{"formula": "OH-covered m-ZrO2(001) with 7.5 nm⁻² bridge-bonded OH, after one-for-one Cl-for-OH exchange of 7.5 OH nm⁻²", "case": "periodic surface cell, 1.07 nm² in area", "xc": "HSE06//r²SCAN+rVV10", "vacuum-level shift ΔE_vac from the unmodified surface, with the slab-interior potential as reference [eV]": 0.96}
{"formula": "initially bare Si(111), with adatoms and rest atoms (2×2), after adsorbing 1.3 F per nm²", "case": "1.53 nm² cell", "xc": "r²SCAN+rVV10", "remark": "this method missed its lab check on level shifts", "vacuum-level shift ΔE_vac from the unmodified surface, with the slab-interior potential as reference [eV]": 0.23}
{"formula": "initially pristine α-quartz SiO2(0001) siloxane surface in which 4.9 oxygen atoms per nm² have each been exchanged for 2 Cl", "case": "periodic surface cell, 1.44 nm² in area", "xc": "RPBE//r²SCAN+rVV10", "remark": "a rebuilt layer, which a real surface needn't reach", "vacuum-level shift ΔE_vac from the unmodified surface, with the slab-interior potential as reference [eV]": 0.12}
{"formula": "4H-SiC(000-1), with one H on each top C atom, after adsorbing 8.1 H per nm²", "case": "0.98 nm² cell", "xc": "RPBE//r²SCAN+rVV10", "remark": "a rebuilt layer, which a real surface needn't reach; on the hexagonally stacked one of this polytype's two terraces; r2SCAN+rVV10 missed its lab check on level shifts", "vacuum-level shift ΔE_vac from the unmodified surface, with the slab-interior potential as reference [eV]": 0.60}
{"formula": "initially bare diamond(100), with symmetric dimers (2×1), after adsorbing 1.0 HCl per nm²", "case": "periodic surface cell, 1.01 nm² in area", "xc": "rev-vdW-DF2//r²SCAN+rVV10", "remark": "r2SCAN+rVV10 missed its lab check on level shifts; r2SCAN+rVV10's magnetism here may be an artefact", "vacuum-level shift ΔE_vac from the unmodified surface, with the slab-interior potential as reference [eV]": -0.13}
{"formula": "initially clean GaN(10-10) after adsorption of 8.1 Cl atoms per nm²", "case": "periodic surface cell, 0.99 nm² in area", "xc": "HSE06//r²SCAN+rVV10", "remark": "a rebuilt layer, which a real surface needn't reach", "vacuum-level shift ΔE_vac from the unmodified surface, with the slab-interior potential as reference [eV]": 2.23}
{"formula": "AlN(0001), with three F for every four top Al atoms, after replacing 4.0 N per nm² by 3 F each", "case": "1.00 nm² cell", "xc": "r²SCAN+rVV10", "remark": "a rebuilt layer, which a real surface needn't reach; the polar slab has an unscreened field", "vacuum-level shift ΔE_vac from the unmodified surface, with the slab-interior potential as reference [eV]": 0.40}
{"formula": "hydroxylated MgO(111), with 13.1 bridging OH per nm², after replacing 6.6 OH per nm² by F", "case": "0.92 nm² cell", "xc": "HSE06//r²SCAN+rVV10", "vacuum-level shift ΔE_vac from the unmodified surface, with the slab-interior potential as reference [eV]": 1.93}
{"formula": "HF-modified α-Al2O3(1-102) (4.1 molecules/nm² adsorbed on the bare surface)", "case": "periodic surface cell, 1.22 nm² in area", "xc": "RPBE//r²SCAN+rVV10", "vacuum-level shift ΔE_vac from the unmodified surface, with the slab-interior potential as reference [eV]": 1.38}
{"formula": "HF-covered tetragonal SrTiO3(001), TiO2-terminated, at 9.9 HF per nm², starting from the bare surface", "case": "periodic surface cell, 1.21 nm² in area", "xc": "rev-vdW-DF2//r²SCAN+rVV10", "remark": "a rebuilt layer, which a real surface needn't reach", "vacuum-level shift ΔE_vac from the unmodified surface, with the slab-interior potential as reference [eV]": 0.77}
{"formula": "Cl-decorated MoS2 single layer, 8.6 Cl adatoms per nm²", "case": "periodic surface cell, 1.40 nm² in area", "xc": "HSE06//r²SCAN+rVV10", "remark": "a rebuilt layer, which a real surface needn't reach; its electronic state is in doubt", "vacuum-level shift ΔE_vac from the unmodified surface, with the slab-interior potential as reference [eV]": 0.54}
{"formula": "initially bare hexagonal La2O3(0001) after adsorption of 11.6 HCl per nm²", "case": "periodic surface cell, 1.20 nm² in area", "xc": "RPBE//r²SCAN+rVV10", "remark": "a rebuilt layer, which a real surface needn't reach", "vacuum-level shift ΔE_vac from the unmodified surface, with the slab-interior potential as reference [eV]": 1.34}
{"formula": "Ge(111) bearing one H per top Ge atom, following adsorption of 1.6 HF per nm²", "case": "periodic surface cell, 1.25 nm² in area", "xc": "r²SCAN+rVV10", "remark": "a rebuilt layer, which a real surface needn't reach; this method missed its lab check on level shifts", "vacuum-level shift ΔE_vac from the unmodified surface, with the slab-interior potential as reference [eV]": 0.58}
{"formula": "hydroxylated bixbyite Y2O3(111) (3.1 bridging OH nm⁻²) after exchange of 3.1 OH nm⁻² for Br", "case": "periodic surface cell, 1.94 nm² in area", "xc": "HSE06//r²SCAN+rVV10", "vacuum-level shift ΔE_vac from the unmodified surface, with the slab-interior potential as reference [eV]": 1.90}
{"formula": "initially bare rutile GeO2(110), after replacing 1.9 O per nm² by S", "case": "1.07 nm² cell", "xc": "rev-vdW-DF2//r²SCAN+rVV10", "remark": "sensitive to the slab's thickness", "vacuum-level shift ΔE_vac from the unmodified surface, with the slab-interior potential as reference [eV]": -0.08}
{"formula": "HBr-covered Cu2O(111) (4.8 HBr/nm², initially bare)", "case": "periodic surface cell, 1.24 nm² in area", "xc": "HSE06//r²SCAN+rVV10", "remark": "a rebuilt layer, which a real surface needn't reach", "vacuum-level shift ΔE_vac from the unmodified surface, with the slab-interior potential as reference [eV]": 0.95}
{"formula": "anatase TiO2(001) following replacement of oxygen by fluorine on the bare surface, 10.9 O/nm² removed and 2 F added per O", "case": "periodic surface cell, 1.28 nm² in area", "xc": "RPBE//r²SCAN+rVV10", "remark": "a rebuilt layer, which a real surface needn't reach; the starting surface has a lower form", "vacuum-level shift ΔE_vac from the unmodified surface, with the slab-interior potential as reference [eV]": 2.15}
{"formula": "initially clean In0.5Ga0.5As(110) after adsorption of 5.5 Cl atoms per nm²", "case": "periodic surface cell, 1.46 nm² in area", "xc": "RPBE//r²SCAN+rVV10", "remark": "a rebuilt layer, which a real surface needn't reach; r2SCAN+rVV10 missed its lab check on level shifts; the alloy is an ordered stand-in", "vacuum-level shift ΔE_vac from the unmodified surface, with the slab-interior potential as reference [eV]": 1.63}
{"formula": "(001) surface of monoclinic WO3, bare at first, after ligand exchange of 1.8 O per nm² at a ratio of 2 Br per O", "case": "periodic surface cell, 1.08 nm² in area", "xc": "HSE06//r²SCAN+rVV10", "vacuum-level shift ΔE_vac from the unmodified surface, with the slab-interior potential as reference [eV]": 0.23}
{"formula": "HBr-modified α-MoO3(010) (10.8 molecules/nm² adsorbed on the bare surface)", "case": "periodic surface cell, 1.29 nm² in area", "xc": "RPBE//r²SCAN+rVV10", "remark": "a rebuilt layer, which a real surface needn't reach; the slab may be too thin", "vacuum-level shift ΔE_vac from the unmodified surface, with the slab-interior potential as reference [eV]": -1.02}
{"formula": "initially clean GaAs(110) after adsorption of 17.7 Cl atoms per nm²", "case": "periodic surface cell, 1.35 nm² in area", "xc": "RPBE//r²SCAN+rVV10", "remark": "a rebuilt layer, which a real surface needn't reach; r2SCAN+rVV10 missed its lab check on level shifts", "vacuum-level shift ΔE_vac from the unmodified surface, with the slab-interior potential as reference [eV]": 1.69}
{"formula": "β-Si3N4(10-10) with 4.5 NH2 and 4.5 NH per nm², after adsorbing 1.5 HF per nm²", "case": "1.32 nm² cell", "xc": "rev-vdW-DF2//r²SCAN+rVV10", "vacuum-level shift ΔE_vac from the unmodified surface, with the slab-interior potential as reference [eV]": 0.18}
{"formula": "surface formed by adsorbing H atoms on bare bixbyite In2O3(111) at an areal density of 6.8 nm⁻²", "case": "periodic surface cell, 1.78 nm² in area", "xc": "RPBE//r²SCAN+rVV10", "remark": "a rebuilt layer, which a real surface needn't reach; electrons probably enter the slab's conduction band, so it's sensitive to the cell and method", "vacuum-level shift ΔE_vac from the unmodified surface, with the slab-interior potential as reference [eV]": -1.09}